First-principles data

Formula & Symmetry & System & Functional & Remark & Result & experiment \\
\hline
hafnium diantimonide & P4/nmm & - & DFT-PBEsol & - & density of states within about 0.4 eV of the Fermi level 0.346 states/eV per atom & - \\
ZrTaCo3Ni & R3m & - & DFT-r2SCAN & doubtful: the average over energy may be far from the value at the Fermi level itself, and can even change the other way & density of states within about 0.4 eV of the Fermi level 1.077 states/eV per atom & - \\
BaIr$_4$Ge$_6$ & I$\bar{4}$2m & neutral Ge vacancy (site 1 of 2), simulation box of 33 atoms & DFT-r2SCAN & - & density of states within about 0.4 eV of the Fermi level 0.261 states/eV per atom & - \\
BaCa$_2$LaNi & P4/mmm & neutral La-on-Ba antisite, simulation box of 30 atoms & DFT (LDA) & - & density of states within about 0.4 eV of the Fermi level 1.074 states/eV per atom & - \\
TaSn$_3$SSe$_7$ & Pm & - & HSE03 & - & density of states within about 0.4 eV of the Fermi level 0.145 states/eV per atom & - \\
VWPd & P4/nmm & - & GAM & - & density of states within about 0.4 eV of the Fermi level 0.808 states/eV per atom & - \\
Ti5Ta5Si6 & Amm2 & neutral Ti-on-Ta antisite (next to 5 Si, 6 Ta and 4 Ti), 32-atom cell & r2SCAN+SOC & - & density of states within about 0.4 eV of the Fermi level 0.684 states/eV per atom & - \\
MgTi$_2$O$_4$ & R3m & S-for-O substitution (site 4 of 4), substitution level 1/16 & BEEF-vdW & - & density of states within about 0.4 eV of the Fermi level 0.526 states/eV per atom & - \\
WAl4 & Cm & Mo substituting for W (10-fold site), 1 in 6 & r2SCAN+SOC & - & density of states within about 0.4 eV of the Fermi level 0.302 states/eV per atom & - \\
LaNi$_6$Si$_4$ & P$\bar{6}$m2 & neutral Si vacancy (9-fold site), simulation box of 33 atoms & DFT-HSE06 & - & density of states within about 0.4 eV of the Fermi level 0.407 states/eV per atom & - \\
cubic Laves phase CeNi$_2$ & - & Mn-for-Ni substitution, substitution level 1/16 & DFT-HSE06 & - & density of states within about 0.4 eV of the Fermi level 0.811 states/eV per atom & - \\
ordered Hf$_{0.5}$Zr$_{0.5}$Ni$_2$ & F$\bar{4}$3m & - & DFT-HSE06 & - & density of states within about 0.4 eV of the Fermi level 0.533 states/eV per atom & - \\
Sr$_3$Au$_4$Cu$_2$ & C2/m & - & r2SCAN+rVV10 & - & density of states within about 0.4 eV of the Fermi level 0.369 states/eV per atom & - \\
VWTi$_2$C$_4$ & C2/m & - & DFT-PBEsol & - & density of states within about 0.4 eV of the Fermi level 0.371 states/eV per atom & - \\
Ni2B & I4/mcm & Sc substituting for Ni, 1 in 16 & DFT (LDA) & - & density of states within about 0.4 eV of the Fermi level 0.540 states/eV per atom & - \\
Y5Pt2Ag & I4/mcm & - & DFT-PBEsol & doubtful: it relaxed to a cell whose proportions differ from the given one's by over 8% & density of states within about 0.4 eV of the Fermi level 1.031 states/eV per atom & - \\
Hf4Zr2C5 & R-3m & - & DFT-HSE06 & - & density of states within about 0.4 eV of the Fermi level 0.310 states/eV per atom & - \\
MoVS$_3$Te & P3m1 & - & DFT (LDA) & - & density of states within about 0.4 eV of the Fermi level 0.383 states/eV per atom; spin polarisation near the Fermi level -22.75 %; largest spin moment on one atom 0.719 μB & - \\
Si$_8$C$_5$Ge$_3$ & Cm & As-for-Ge substitution (site 1 of 3), substitution level 1/6 & rev-vdW-DF2 & - & density of states within about 0.4 eV of the Fermi level 0.140 states/eV per atom & - \\
WZrSe$_3$Te & P$\bar{3}$m1 & In-for-Zr substitution, 16.7% In-doped & rev-vdW-DF2 & - & density of states within about 0.4 eV of the Fermi level 0.281 states/eV per atom & - \\
CaTi2O4-type ferroferric oxide & - & - & MS-B86bl & - & density of states within about 0.4 eV of the Fermi level 0.280 states/eV per atom; largest spin moment on one atom 3.786 μB & Fe3O4 (Fd-3m): ordered moment = 3.6 μB (single crystal, for Fe, 298 K, B (octahedral) site, possibly 1.2% Ti, room temperature uncertain) \\
Zr$_3$S$_3$Se$_2$Te & P3m1 & - & r2SCAN+D3(BJ) & - & density of states within about 0.4 eV of the Fermi level 0.243 states/eV per atom & - \\
Zr$_2$Ta$_2$MoC$_5$ & C2/m & P-for-C substitution (next to 6 Ta), substitution level 1/15 & rev-vdW-DF2 & - & density of states within about 0.4 eV of the Fermi level 0.273 states/eV per atom & - \\
Ba$_5$SnGe$_2$ & Fmmm & Ca-for-Ba substitution (14-fold site), substitution level 1/20 & DFT-PBEsol & - & density of states within about 0.4 eV of the Fermi level 0.577 states/eV per atom & - \\
Nb$_3$Ru & Fm$\bar{3}$m & - & r2SCAN+D3(BJ)-ATM & doubtful: the k-mesh, or the interpolation on it, may be too coarse & density of states within about 0.4 eV of the Fermi level 0.588 states/eV per atom & - \\
ZrRh$_5$Si & P4/mmm & Pd-for-Rh substitution (11-fold site), substitution level 1/20 & r2SCAN+rVV10 & - & density of states within about 0.4 eV of the Fermi level 0.779 states/eV per atom & - \\
TaRuSi & Pnma & neutral Ru-on-Ta antisite, simulation box of 24 atoms & r2SCAN+SOC & - & density of states within about 0.4 eV of the Fermi level 0.506 states/eV per atom & - \\
Sr$_2$Rh$_3$Pt & R$\bar{3}$m & neutral Rh vacancy, simulation box of 24 atoms & r2SCAN+D3(BJ)-ATM & - & density of states within about 0.4 eV of the Fermi level 0.720 states/eV per atom & - \\
Pt$_4$Pd$_5$In$_4$ & P$\bar{1}$ & Al-for-In substitution, substitution level 1/8 & DFT-HSE06 & - & density of states within about 0.4 eV of the Fermi level 0.317 states/eV per atom & - \\
Fe$_5$Ge$_3$ & P6$_3$/mcm & - & optB86b-vdW & - & density of states within about 0.4 eV of the Fermi level 0.977 states/eV per atom; spin polarisation near the Fermi level -54.34 %; largest spin moment on one atom 1.940 μB & Fe5Ge3 (B8_2, P63/mmc): ordered moment = 1.3 μB (for Fe, 0 K, 2a site) \\
AuInSn & P63mc & Zn substituting for Au, 1 in 8 & DFT-r2SCAN & - & density of states within about 0.4 eV of the Fermi level 0.389 states/eV per atom & - \\
Co$_2$AlSi$_2$ & P$\bar{3}$m1 & - & WC & - & density of states within about 0.4 eV of the Fermi level 0.331 states/eV per atom & - \\